DFT results

Compound, Space group, System, Functional, Result
Cu2Sc4AsPSe4, C222, -, DFT-r2SCAN, energy of formation -1.15 eV/atom
rhombohedral potassium mercury phosphide (K4HgP2), No. 166, "(11-20) biaxial strain, ε = +0.5%", CHGNet 0.3.0 (machine-learned potential), "energy relative to the unstrained cell 0.128 meV/atom; mean in-plane stress, positive in tension 0.114 GPa"